## Sc,V-codoped polar orthorhombic HfO2 (Pca2₁) with 9.38% Sc and 9.38% V on the cation sites, stress-free, single Hf26Sc3V3O64 special quasirandom structure, collective polarization reversal through the Pbcm intermediate with oxygen crossing the cation planes
DFT-r2SCAN results
remark: not checked against measurements
energy barrier for polarization reversal: 143.6 meV per formula unit
energy difference between the reversed and initial states at fixed dopant positions: 0.0 meV per formula unit
ferroelectric polarization Ps along c, half of the total reversal 2P_s: 78.6 μC/cm²

## polar orthorhombic (Pca21) ZrO2 with Ba on 3.12% of the cation sites and Mo on 3.12% of the cation sites, stress-free, one quasi-random Zr30BaMoO64 cell, lowest unconstrained path found for polarization reversal in 32 formula units
DFT-PBEsol results
remark: not checked against measurements
energy barrier for polarization reversal: 13.8 meV per formula unit

## wurtzite AlN with zirconium substituted on 6.25% of cation sites and a compensating cation-vacancy concentration of 2.08% of cation sites, uniform switching path through layered-hexagonal, (0001) film, ε_biax = 0%, one quasirandom Al44Zr3N48 cell
r²SCAN+rVV10 results
remark: not checked against measurements
energy barrier for polarization reversal: 329.8 meV per formula unit
energy difference between the reversed and initial states at fixed dopant positions: 0.1 meV per formula unit
ferroelectric polarization Ps along c, half of the total reversal 2P_s: 125.7 μC/cm²

## polar orthorhombic (Pca21) HfO2 with Ti on 12.5% of the cation sites, Hf28Ti4O64 SQS (one configuration), (111) film strained biaxially by +2%, collective polarization reversal, o-t-o path
DFT-PBEsol results
remark: not checked against measurements; the tetragonal structure is distorted
energy barrier for polarization reversal: 50.4 meV per formula unit
energy difference between the reversed and initial states at fixed dopant positions: 8.2 meV per formula unit
ferroelectric polarization Ps along c, half of the total reversal 2P_s: 45.2 μC/cm²

## magnesium- and hafnium-codoped wurtzite GaN, with 8.33% and 8.33% of cation sites occupied, respectively, uniform switching path through layered-hexagonal, (0001) film, ε_biax = +2%, one quasirandom Ga40Mg4Hf4N48 cell
HSE06 on r²SCAN+rVV10 geometries results
remark: not checked against measurements
energy barrier for polarization reversal: 351.7 meV per formula unit

## La,P-codoped polar orthorhombic HfO2 (Pca2₁) with 3.12% La and 3.12% P on the cation sites, stress-free, one SQS (Hf30LaPO64), homogeneous switching, polar layers become spacers and spacers become polar
DFT-PBEsol results
remark: not checked against measurements; another path to the same state is lower
energy barrier for polarization reversal: 84.3 meV per formula unit

## wurtzite ZnO with 25% Cd on the cation sublattice, uniform switching path through layered-hexagonal, (0001) film, ε_biax = +1%, one quasirandom Zn36Cd12O48 cell
HSE06 on r²SCAN+rVV10 geometries results
remark: not checked against measurements
energy barrier for polarization reversal: 217.2 meV per formula unit

## zinc- and hafnium-codoped wurtzite AlN, with 16.7% and 16.7% of cation sites occupied, respectively, (0001) epitaxial film, +3% biaxial strain, alloy modeled by one Al32Zn8Hf8N48 SQS, polarization reversal of 48 formula units along the lowest path found without constraints
r²SCAN+rVV10 results
remark: not checked against measurements
energy barrier for polarization reversal: 58.2 meV per formula unit